Calculated properties

According to r2SCAN meta-GGA, a neutral vacant F site (site 2 of 2) in Ba2AuTe2F2 (P-4m2) (28-atom supercell) has an electronic DOS in a window of about ±0.4 eV centered on the Fermi energy of 0.411 states/eV per atom.
According to r²SCAN+D3(BJ), the neutral Nb self-interstitial in SnZrNb2S8 (P2/m) (24-atom supercell) has an electronic DOS in a window of about ±0.4 eV centered on the Fermi energy of 0.470 states/eV per atom.
At the SCAN level, Pb2HgSnTe4 (P2/m) shows an electronic DOS in a window of about ±0.4 eV centered on the Fermi energy of 0.321 states/eV per atom.
At the r2SCAN meta-GGA level, a neutral Y vacancy in Y2FeAl4Ge2 (I4/mmm) (36-atom cell) shows an electronic DOS in a window of about ±0.4 eV centered on the Fermi energy of 0.416 states/eV per atom.
According to OFR2, a neutral Sc vacancy (site 1 of 3) in Sc7P3 (P63mc) (40-atom cell) has an electronic DOS in a window of about ±0.4 eV centered on the Fermi energy of 0.950 states/eV per atom.
According to r2SCAN meta-GGA, a neutral vacant Ru site in Ru4Ir4Co (I4/mmm) (27-atom supercell) has an electronic DOS in a window of about ±0.4 eV centered on the Fermi energy of 0.987 states/eV per atom, a spin polarization near EF of -5.23 %, a total spin moment per cell of 4.083 Bohr magnetons and a largest atomic spin magnetic moment of 1.769 Bohr magnetons.
According to HISS, Co2Ga2Ge (P-3m1) has an electronic DOS in a window of about ±0.4 eV centered on the Fermi energy of 0.412 states/eV per atom.
According to DFT (PBEsol), a substitutional Ni impurity at the Cu site (site 2 of 2) in Co3Ag2Cu2 (R3m) (25% Ni-doped) has an electronic DOS in a window of about ±0.4 eV centered on the Fermi energy of 0.821 states/eV per atom, a spin polarization near EF of -59.89 %, a total spin moment per cell of 10.4 Bohr magnetons and a largest atomic spin magnetic moment of 1.764 Bohr magnetons.
At the DFT (PBEsol) level, a neutral vacant Sc site in YSc2Pt9 (P4/mmm) (24-atom supercell) shows an electronic DOS in a window of about ±0.4 eV centered on the Fermi energy of 0.759 states/eV per atom.
According to BEEF-vdW, a neutral vacant Ge site (8-fold site) in BaMg4Ge3 (P4/mmm) (32-atom supercell) has an electronic DOS in a window of about ±0.4 eV centered on the Fermi energy of 0.258 states/eV per atom.
At the r²SCAN+rVV10 level, a neutral vacant In site in Mg2Rh3In (Cmmm) (54-atom supercell) shows an electronic DOS in a window of about ±0.4 eV centered on the Fermi energy of 0.568 states/eV per atom.
At the DFT (PBEsol) level, a neutral vacant Al site in Ti2MnPt2PdAl2 (P-4m2) (32-atom supercell) shows an electronic DOS in a window of about ±0.4 eV centered on the Fermi energy of 0.562 states/eV per atom.
At the HSE06 hybrid DFT level, Ta substituting for Mo in A15 Mo3Si (Pm-3n) (1 in 24) shows an electronic DOS in a window of about ±0.4 eV centered on the Fermi energy of 0.383 states/eV per atom.
At the AM05 level, Ba4AgAs (P2/m) shows an electronic DOS in a window of about ±0.4 eV centered on the Fermi energy of 1.100 states/eV per atom.
According to SOGGA, Ta4GaB (P4/mcc) has an electronic DOS in a window of about ±0.4 eV centered on the Fermi energy of 0.479 states/eV per atom.
At the DFT (PBEsol) level, a neutral vacant Co site (next to 9 Co and 3 Ni) in Co2NiCu (P3m1) (36-atom supercell) shows an electronic DOS in a window of about ±0.4 eV centered on the Fermi energy of 0.932 states/eV per atom, a spin polarization near EF of -52.81 %, a total spin moment per cell of 31.87 Bohr magnetons and a largest atomic spin magnetic moment of 1.712 Bohr magnetons.